Simulation summary

At the r2SCAN+U level, GeVO4 [Cmmm] shows a formation energy of -2.19 eV per atom.
At the GGA-PBEsol level, Ti4AgC3 [P63/mmc] shows a formation energy of -0.73 eV per atom.
According to r²SCAN, alpha-AlAgO2 has a formation energy of -2.18 eV per atom.
At the GGA-PBEsol level, Sc3SnC [Pm-3m] shows a formation energy of -0.86 eV per atom.